Computed values

amorphous Al64P25B11 oxide was studied in r2SCAN+rVV10 (remark: a learned potential made the glass), where its Cahill-Pohl minimum thermal conductivity at 300 K equals 1.3 W/(m K), its Cahill-Pohl minimum thermal conductivity at high temperature equals 1.5 W/(m K), its longitudinal speed of sound equals 6.74 km/s and its transverse speed of sound equals 3.76 km/s.

Within r2SCAN+rVV10, amorphous Hf85Al15 oxynitride with 13% N (remark: a learned potential made the glass; this method failed its lab check; its conductivities tend to be low) is found to have a Allen-Feldman thermal conductivity at 300 K of 0.803 W/(m K) and a thermal diffusivity at 300 K of 0.323 mm²/s.

Zr₀.₉₁Y₀.₀₉Ox glass was studied in r2SCAN+rVV10 (remark: a learned potential made the glass), where its density equals 5.606 g/cm³, its Young's modulus equals 155.068 GPa, its mean coordination of the cations equals 6.723, its mean bond length equals 2.159 Å and its formation energy equals -3.696 eV/atom.

Interstitial O in amorphous In2O3 (mean over sites) was studied in HSE (remark: this method missed its lab check; a learned potential made the glass; only 3 of 6 sites gave a value), where its vertical level above valence band (charge -1 to 0) equals 0.00 eV and its vertical level below conduction band (charge -1 to 0) equals 2.16 eV.

Within r²SCAN, glassy Ni-Si (30 at.% Si, balance Ni) (remark: a learned potential made the glass; this method failed its lab check) is found to have a total thermal conductivity at 300 K of 6.99 W/(m K), an electronic thermal conductivity at 300 K of 6.13 W/(m K) and a vibrational thermal conductivity at 300 K of 0.87 W/(m K).

Na₂O-SiO₂ glass (molar ratio 20:80) was studied in r2SCAN+rVV10 (remark: a learned potential made the glass; this method failed its lab check; its conductivities tend to be low), where its Allen-Feldman thermal conductivity at 300 K equals 0.773 W/(m K) and its thermal diffusivity at 300 K equals 0.418 mm²/s.

Within r2SCAN with HSE06's shift, amorphous Sb38Ga12Se50 (remark: a learned potential made the glass; this method failed a lab check: Tauc gap, between like materials) is found to have a calculated Tauc gap of 1.045 eV.

amorphous In63Sn37 oxide was studied in r2SCAN+rVV10 (remark: a learned potential made the glass; this method failed its lab check; its conductivities tend to be low), where its Allen-Feldman thermal conductivity (600 K) equals 0.903 W/(m K).